First-principles data

isolated slab with 8 metal-atom layers built from bulk P21/c HfO2 in the (-101) orientation, in-plane lattice: relaxed, reference area: as cut, surfaces: bare; HSE06 on r2SCAN+rVV10 geometries (remark: not checked against measurements; the k-mesh can miss a band edge); depth of the bulk conduction band minimum below the mean vacuum level of the two faces 2.17 eV
a free-standing (001) film of 8 cation layers cut from polar orthorhombic (Pca21) ZrO2, polar axis c, with 1 × (F⁻ added on the positive face and O replaced by F on the negative face) per 27 Å² cell; HSE06 on r2SCAN+rVV10 geometries (remark: not checked against measurements; the k-mesh can miss a band edge); electron affinity of the P+ face measured from the bulk E_C 1.88 eV; electron affinity χ of the negatively poled surface, referenced to the bulk conduction band minimum 2.73 eV